Computed values

| Formula | Case | Functional | Remark | Share of the carriers on layer 3 from the bottom with 1×10¹³ electrons per cm² | Share of the carriers on layer 4 from the bottom with 1×10¹³ electrons per cm² | Share of the carriers on layer 1 from the bottom with 3×10¹³ electrons per cm² | Share of the carriers on layer 2 from the bottom with 3×10¹³ electrons per cm² | Share of the carriers on layer 3 from the bottom with 3×10¹³ electrons per cm² | Share of the carriers on layer 4 from the bottom with 3×10¹³ electrons per cm² |
|---|---|---|---|---|---|---|---|---|---|
| 4-layer stack of InSe in AbbA BccB CaaC AbbA stacking | notation starts at the bottom, capitals mark anions, charge added by symmetric dual gating, carriers thermalized at 300 K, structure kept fixed | r2SCAN+rVV10 | not checked against measurements | 0.29 | 0.22 | 0.27 | 0.22 | 0.22 | 0.28 |